{"compound": "hafnium nitride bromide (HfNBr)", "space_group": "Pmmn", "method": "a calculation of effective masses (r2SCAN on HSE06+D3's structure, without spin-orbit coupling)", "remark": "or more", "largest principal value of the conduction-band effective mass tensor [mₑ]": 50}
{"compound": "scheelite-type PbWO4", "space_group": "I41/a", "system": "temperature: 300", "method": "Boltzmann equation in PET-MAD, on a structure that the potential relaxed and DFT didn't", "coherence fraction κ_C/κ_L at 300 K (MLIP, BTE) [%]": 26, "four-phonon scattering rate normalized to the total rate for heat-carrying phonons at 300 K (BTE with MLP force constants) [%]": 18, "cutoff MFP giving half of the total lattice thermal conductivity at 300 K by the BTE with a machine-learned force field [nm]": 3.4}
{"compound": "As2O", "space_group": "Pmn2_1", "method": "rev-vdW-DF2", "density ρ [g/cm^3]": 5.03, "energy above the convex hull of competing phases [meV/atom]": 215}
{"compound": "NaCdSb", "space_group": "Pnma", "method": "r2SCAN+rVV10", "electron effective mass [mₑ]": 0.15}
{"compound": "niobium dioxychloride (NbO2Cl)", "space_group": "Ama2", "method": "r2SCAN+rVV10", "formation energy [eV per atom]": -2.51}
{"compound": "ScAuGe", "space_group": "P6_3mc", "method": "r2SCAN, from the Fermi surface", "mean plasma energy ħω_p [eV]": 1.19}
{"compound": "BaSn4Te5", "space_group": "I4/m", "method": "r2SCAN", "volume per atom [Å³ per atom]": 35.0}
{"compound": "Ge9N8Se2S4", "space_group": "Pma2", "method": "r2SCAN", "volume per atom [Å³ per atom]": 17.7}
{"compound": "sodium bismuth tetrafluoride (NaBiF4)", "space_group": "R-3m", "method": "r2SCAN", "static dielectric constant κ": 20.0}
{"compound": "SrBeSbH", "space_group": "P3m1", "method": "DD-r2SCANH with spin-orbit coupling", "computed band gap [eV]": 2.02}
{"compound": "CsS2O4", "space_group": "P2_1/c", "method": "r2SCAN", "volume per atom [Å³ per atom]": 20.4}
{"compound": "CsAgPdCl6", "space_group": "F-43m", "method": "a calculation of effective masses (r2SCAN on HSE06's structure, without spin-orbit coupling)", "r2SCAN DOS effective mass of the heavier carrier (electron or hole) [mₑ]": 10.42}